Computed values

initially bare Cu(110), after adsorbing 2.8 N per nm², 0.72 nm² cell / r2SCAN+rVV10 (remark: from a provisional projection) / mean N-Cu ICOHP for added N bonded to 4 Cu -3.25 eV / average covalent bond order ICOBI between N and Cu for newly added N bonded to 4 Cu 0.40